DFT results

## 1:2 ordered perovskite barium cobalt niobate
r²SCAN+U and HSE06 results
electronic permittivity: 4.59
ionic permittivity: 33.8
refractive index: 2.14
birefringence: 0.021
reflectance below the gap: 0.132
electronic polarisability: 26.8 Å³ per formula unit

## Cr4InAuS8 (F-43m), temperature: 300 K
r2SCAN results
lattice thermal conductivity: 3.3 W/(m K)
isotopically pure lattice thermal conductivity: 3.4 W/(m K)
lattice thermal conductivity in 100 nm grains: 2.4 W/(m K)
lattice thermal diffusivity: 1.7 mm²/s
isochoric heat capacity: 1.93 MJ/(m³ K)
heat capacity weighted anharmonic linewidth percent of frequency: 1.5

## SnCoMn2 (Imm2), temperature: 300 K
r2SCAN results
frequency below which heat is carried (50%): 74 cm-1
frequency below which heat is carried (90%): 154 cm-1

## CuTmGe (P63/mmc)
HSE06 results
undoped carriers of each sign (300 K): 9.4e+20 per cm³
undoped carriers of each sign (600 K): 9.9e+20 per cm³
undoped carriers of each sign (900 K): 1.1e+21 per cm³

## CuTa4Ge (I422)
r2SCAN results
plasma energy (a): 2.8 eV
plasma energy (c): 4.7 eV

## Cr2PbRb2O8 (R-3m), electrons as charge carriers
r²SCAN + spin-orbit coupling results
Seebeck coefficient at 600 K (doping 1e+18 per cm³): -672 μV/K
Seebeck coefficient at 600 K (doping 1e+19 per cm³): -474 μV/K
Seebeck coefficient at 600 K (doping 1e+20 per cm³): -276 μV/K
Seebeck coefficient at 600 K (doping 1e+21 per cm³): -94 μV/K

## Sc3BiS6 (P21/m), electrons as charge carriers
r²SCAN + spin-orbit coupling results
Seebeck coefficient at 300 K (doping 1e+18 per cm³): -551 μV/K
Seebeck coefficient at 300 K (doping 1e+19 per cm³): -355 μV/K
Seebeck coefficient at 300 K (doping 1e+20 per cm³): -177 μV/K
Seebeck coefficient at 300 K (doping 1e+21 per cm³): -57 μV/K

## BaAg2Se2 (P-3m1)
r²SCAN + spin-orbit coupling results
remark: The undoped crystal's own electrons and holes change the coefficient by 10 μV/K or more up to 10¹⁸ per cm³ at 900 K, and the second set's often at heavier doping and lower temperature too. Those values hang on the gap, and on giving electrons and holes the same relaxation time. r2SCAN usually makes a gap too narrow. HSE06 gives these bands a gap of 1.50 eV
undoped conductivity over relaxation time (a, 600 K): 0.00013 ×10¹⁸ per Ω m s
undoped conductivity over relaxation time (a, 900 K): 0.0077 ×10¹⁸ per Ω m s
undoped conductivity over relaxation time (c, 600 K): 0.00011 ×10¹⁸ per Ω m s
undoped conductivity over relaxation time (c, 900 K): 0.0067 ×10¹⁸ per Ω m s

## WCaSrBaO6 (P-1), positive charge carriers (holes)
HSE06 + spin-orbit coupling results
remark: The holes are so heavy that they may hop rather than move in bands, which the calculation assumes
highest power factor over relaxation time (300 K): 16 ×10¹⁰ W/(m K² s)
highest power factor over relaxation time (600 K): 18 ×10¹⁰ W/(m K² s)
highest power factor over relaxation time (900 K): 19 ×10¹⁰ W/(m K² s)

## Li3TeO4H (P21/m)
r²SCAN+rVV10 results
remark: without LO-TO splitting
highest zone-center phonon frequency: 3781 cm⁻¹

## β-silicon nitride (P63/m), N 1s XPS peak, reference: TiN, in space group 225
r2SCAN results
binding energy from the valence band top: 396.43 eV
binding energy shift: -0.74 eV
initial state part of the shift: -2.65 eV
screening part of the shift: 1.91 eV

## CrB-type YGe, temperature: 300 K
r2SCAN results
cubic forces at classical thermal displacements percent of harmonic: 15
four phonon percent of heat carrying phonons scattering: 17
tunnelling percent of conductivity: 1